Calculated properties

* KFeSe<sub>2</sub> in C2/c: GGA-PBE energy of formation -0.75 eV per atom